## AlN, (Zn_Al–Li_Al) defect complex, charge -1, spin 1, about Cs symmetry, nucleus: N with 3 Al at 1.85 to 1.86 Å and 1 Zn at 2.04 Å, 5.19 Å from the atom with the most spin
HSE06 results
¹⁴N Fermi contact hyperfine constant: 3.69 MHz
nitrogen-14 anisotropic hyperfine parameter (A∥ − a)/2: 2.22 MHz
¹⁴N quadrupole coupling constant e²qQ/h: 1.00 MHz
quadrupole asymmetry parameter: 0.01
net spin within the atom's Voronoi cell: 0.082 electrons
N_s↑ − N_s↓ in the atom's PAW sphere: 0.004 electrons

## monoclinic ZrO2, (Ta_Zr–N_O) defect complex, charge +1, spin 1/2, on the O site with 3 Zr at a mean 2.09 Å, about C1 symmetry, nucleus: N with 1 Ta at 2.03 Å and 2 Zr at 2.18 to 2.25 Å, part of the defect and with the most spin
HSE06 results
remark: this charge is never the stable one
¹⁴N Fermi contact hyperfine constant: 18.7 MHz
nitrogen-14 anisotropic hyperfine parameter (A∥ − a)/2: 36.3 MHz
¹⁴N quadrupole coupling constant e²qQ/h: 6.16 MHz
quadrupole asymmetry parameter: 0.14
net spin within the atom's Voronoi cell: 0.841 electrons
N_s↑ − N_s↓ in the atom's PAW sphere: 0.017 electrons

## h-BN (space group P63/mmc), C on B's site next to C on N's site, at the measured lattice, charge -1, spin 1/2, about C2v symmetry, nucleus: N with 1 C at 1.42 Å and 2 B at 1.44 to 1.46 Å, 1.42 Å from the atom with the most spin, mean of 2 alike
HSE06 results
¹⁴N Fermi contact hyperfine constant: -6.78 MHz
nitrogen-14 anisotropic hyperfine parameter (A∥ − a)/2: 0.08 MHz
¹⁴N quadrupole coupling constant e²qQ/h: 1.79 MHz
quadrupole asymmetry parameter: 0.18
net spin within the atom's Voronoi cell: 0.009 electrons
N_s↑ − N_s↓ in the atom's PAW sphere: -0.003 electrons

## wurtzite GaN (space group P63mc), Be on Ga's site next to Mg on Ga's site, charge -1, spin 1/2, about C1 symmetry, nucleus: N with 1 Be at 1.83 Å and 3 Ga at 1.94 to 1.96 Å, 2.79 Å from the atom with the most spin
DD-PBE0 on HSE06 geometries results
¹⁴N Fermi contact hyperfine constant: 13.0 MHz
nitrogen-14 anisotropic hyperfine parameter (A∥ − a)/2: 5.98 MHz
net spin within the atom's Voronoi cell: 0.114 electrons